Crystal & Symmetry & System & Functional & Result \\
\hline
NiCu5 & P-3m1 & (10-10) surface, 8.7 Å film & r2SCAN+rVV10 & density of states within about 0.2 eV of the Fermi energy 0.482 states/eV per atom; spin polarization near the Fermi level -30.76 %; maximum local spin moment 0.579 μB \\
C3HfNbV(11-20) slab & P3m1 & 9.4 Å thin film & r2SCAN & density of states within about 0.2 eV of the Fermi energy 0.420 states/eV per atom \\